At the LDA on r2SCAN+rVV10 geometries level, a free-standing (001) film of 6 cation layers cut from monoclinic (P21/c) Hf0.5Zr0.5O2 (Hf and Zr in alternate planes, 2×1 cell, bare, doped with 1 Ge for Hf per 53 Å² cell, dopants in the middle layers) (remark: not checked against measurements) shows a solution energy (rutile GeO$_{2}$ consumed, monoclinic HfO$_{2}$ formed) of 0.702 eV per Ge.